Simulation summary

[r2SCAN on r2SCAN+rVV10 geometries] hydroxylated anatase TiO₂(001) slab with 4.7 terminally bound OH per nm² of surface, surface Ti atom (bonded to 6 O; 1.6 Å below the adsorbate-free surface's top heavy atom) beside intact adsorbed HfCl4, coverage 0.78 per nm² (remark: the real surface's full reconstruction is left out; less sure, as electrons probably drifted into a level that the hole pulls down): Bader atomic charge q(Ti) in the core-hole final state, hole charge counted = 2.11 e
[r2SCAN on r2SCAN+rVV10 geometries] pristine C54 TiSi₂(001), surface Ti atom (bonded to 8 Si, and to Cl of the adsorbate; 0.1 Å above the adsorbate-free surface's top heavy atom; one of 2 alike) beside reacted MoOCl4 (split into Cl2Mo (on Si and Ti), O (on Si and Ti) and 2 × Cl (on Ti)), coverage 0.64 per nm² (remark: the thin slab distorts; the surface is metastable, as it has a lower form; other products may be lower): Q_Bader of Ti (ground state) = 1.39 e, Bader atomic charge q(Ti) in the core-hole final state, hole charge counted = 0.99 e
[r2SCAN on r2SCAN+rVV10 geometries] pristine Ti(0001), surface Ti atom (bonded to 9 Ti, and to C and O of the adsorbate; level with the adsorbate-free surface's top heavy atom; one of 3 alike) beside the adsorbed product of the step CoCp(CO)2 → Co(C5H5)(CO)* + CO*, coverage 0.84 per nm² (remark: the product may have lower forms): Q_Bader of Ti (ground state) = 0.21 e, Bader atomic charge q(Ti) in the core-hole final state, hole charge counted = -0.34 e, initial-state Ti 2p3/2 CLS range over like atoms (max − min) = 0.14 eV
[r2SCAN on r2SCAN+rVV10 geometries] clean TiN(100) surface, surface Ti atom (bonded to 5 N, and to Si of the adsorbate; 0.1 Å below the adsorbate-free surface's top heavy atom) beside reacted SiBr4 (split into Br3Si (on Ti) and Br (on Ti)), coverage 0.86 per nm² (remark: other products may be lower): Q_Bader of Ti (ground state) = 1.80 e, Bader atomic charge q(Ti) in the core-hole final state, hole charge counted = 1.42 e